Calculated properties

compound & case & method & remark & result \\
\hline
aqueous equilibrium [Bi(H2O)8]³⁺ + C2H4O7P2⁴⁻ ⇌ [Bi(C2H5O7P2)(OH)(H2O)4]⁻ + 3 H2O & ligand, in any protonation state: 1-hydroxyethane-1,1-diphosphonate & r2SCAN-D4/SMD//B3LYP-D4 with no outer waters & the same calculation in ωB97M-V/SMD missed its lab check; the method's mean absolute error on like measurements is 8.8 log units & log10 of the association constant at 25 °C 44.8 \\
one B atom on free-standing monolayer h-BN with a single N vacancy & the relaxed defect's two sides differ, and one is called the upper & rev-vdW-DF2 on r2SCAN+rVV10 geometries & barely checked against measurements & binding energy at the most stable site (relative to the free atom, positive if bound) 6.78 eV; energy relative to an adatom on the pristine sheet (at its deepest site) -6.12 eV \\